compound & system & theory & remark & log10 of net reaction events per site per second at 150 °C, disregarding competing reactions & log10 of net reaction events per site per second at 250 °C, disregarding competing reactions & log10 of net reaction events per site per second at 350 °C, disregarding competing reactions & log10 of net reaction events per site per second at 450 °C, disregarding competing reactions \\
\hline
methylated a-SiO$_{2}$ (SiOCH model) with 2.8 Si-CH$_{3}$ and 1.4 OH per nm² & reaction O-H* + Si2H6 → O-SiH3* + SiH4, 1.45 nm² supercell, gas pressure 10 Pa & transition-state theory on optB88-vdW//r2SCAN+rVV10 & r2SCAN+rVV10 missed its lab check on sticking probabilities; one patch of a glass that a learned potential made; the slab may have a lower form; with estimated vibrations & -14.8 & -11.9 & -9.9 & -8.4 \\